{"compound": "Ir(C2H4)* dissociation into Ir* and C2H4* on Si-terminated IrSi(011) (b < a < c setting)", "method": "rev-vdW-DF2", "r(Ir···C) of the scissile bond in the transition structure [Å]": 3.49, "imaginary frequency of the transition state (magnitude, rigid slab) [cm⁻¹]": 18, "net charge on the adsorbate at the saddle point (Bader partitioning) [e]": -1.05, "ZPE correction to the forward barrier [eV]": -0.04}
{"compound": "decomposition of adsorbed Ir(CO)2 to adsorbed Ir(CO) and adsorbed CO on the Ir(111) surface", "method": "rev-vdW-DF2", "r(Ir···C) of the scissile bond in the transition structure [Å]": 2.98, "imaginary frequency of the transition state (magnitude, rigid slab) [cm⁻¹]": 18, "net charge on the adsorbate at the saddle point (Bader partitioning) [e]": -0.13, "ZPE correction to the forward barrier [eV]": -0.02}
{"compound": "breakdown of Ir(CO)3 already adsorbed on Al/Ir-terminated IrAl(110) into Ir(CO)2* and CO*", "method": "rev-vdW-DF2", "r(Ir···C) of the scissile bond in the transition structure [Å]": 2.55, "imaginary frequency of the transition state (magnitude, rigid slab) [cm⁻¹]": 70, "net charge on the adsorbate at the saddle point (Bader partitioning) [e]": -1.11, "ZPE correction to the forward barrier [eV]": -0.01}